Computed values

Crystal & Space group & Case & Theory & Remark & Result & measured \\
\hline
Na2H2ClF3 & Pm & +1.5% (001) biaxial strain & MACE-MPA-0 (machine-learned potential) & - & volume 15.6 Å³ per atom & - \\
In3Fe2Mn & Cmmm & - & r2SCAN & - & density of states within about 0.4 eV of the Fermi level 0.448 states/eV per atom; highest zone-centre vibration of the computed cell 213.3 cm⁻¹; largest spin moment on one atom 3.795 μB & - \\
AuIn2 & Fm-3m & +1.6% uniaxial strain along [111], other dimensions held & HSE06 & - & density of states within about 0.2 eV of the Fermi level 0.310 states/eV per atom; mean Fermi velocity 13.66 10⁵ m/s; energy relative to the unstrained cell 1.031 meV/atom; uniaxial stress, positive in tension 0.623 GPa & - \\
NaKCsSb & P-3m1 & - & LDA & without LO-TO splitting & highest zone-center phonon 156 cm⁻¹ & - \\
Ni4PdCr & F-43m & at the lattice parameters of WPdNi4 & MS-PBEl & - & calculated band gap 0.00 eV & - \\
Ba3GeO & Pm-3m & - & PBEsol & - & bulk modulus 42 GPa & - \\
WHfK2O6 & Fm-3m & - & HSE06 & - & formation energy -2.63 eV per atom & - \\
HgCdMg2S2Se2 & Pmm2 & - & r2SCAN & - & lattice constant a 4.192 Å; lattice constant b 8.416 Å; lattice constant c 5.861 Å; density 4.688 g/cm³; mean distance to the nearest neighbour 2.517 Å; shortest distance from Mg to its first shell of neighbours 2.466 Å & - \\
ZnMn2Sc3 & P4/mmm & - & LDA & - & volume 15.7 Å³ per atom & - \\
Bi2Al2Sr & P63/mmc & - & r2SCAN & - & volume 32.2 Å³ per atom & - \\
Al2O3 & R3m & -1.5% biaxial strain in the (0001) plane & BLYP+D3(BJ) & - & calculated band gap 4.73 eV & unstrained Al2O3 (phase not stated): band gap 8.7 eV (approximate value) \\
CoAl3 & Cmcm & on the lattice of AgAl3 & HSE06 & - & density of states within about 0.2 eV of the Fermi level 0.345 states/eV per atom & - \\
Ti2PtAl3 & R-3m & - & HISS & - & volume 15.4 Å³ per atom & - \\
Ru4La4Si3Ge & I4mm & at 1 GPa & rev-vdW-DF2 & - & density of states within about 0.4 eV of the Fermi level 0.681 states/eV per atom & - \\
CuScO2 & C2/m & - & PET-OMAD-S (machine-learned potential) & - & elastic Debye temperature 382.1 K & - \\
MgBaPH & P63mc & - & r²SCAN+D3(BJ) & - & calculated smallest direct gap 1.887 eV & - \\
K2TeBr4I2 & I4/m & - & DD-r²SCANH & - & calculated band gap 3.24 eV & - \\
TiSi2C3 & P3m1 & - & PBEsol & - & bulk modulus 199 GPa & - \\
Ti2CuGe & P4/mmm & +0.5% biaxial strain in the (001) plane & PET-OMat-S (machine-learned potential) & - & energy relative to the unstrained cell 0.245 meV/atom; mean in-plane stress, positive in tension 0.514 GPa & - \\
GaMg2CuS4 & I-4 & - & PBEsol & - & shear modulus (Hill average) 24.65 GPa; Young's modulus (Hill average) 66.25 GPa; elastic constant C11 91.40 GPa; elastic constant C12 60.15 GPa; elastic constant C13 61.14 GPa & - \\
AlB2N2P & I-4m2 & uniaxially strained by +3% along [110], zero transverse strain & sX-LDA & - & calculated band gap 1.74 eV & - \\
AlRuZr & Cmcm & - & HSE06 & - & formation energy -0.77 eV per atom & - \\
WVS3Se & P3m1 & +1% biaxial strain in the (0001) plane & r²SCAN+D3(BJ) & - & strain normal to the (0001) plane -0.384 % & - \\
AlZnNb4C2 & P-6m2 & - & PBEsol+DMFT & - & calculated band gap 0.00 eV & - \\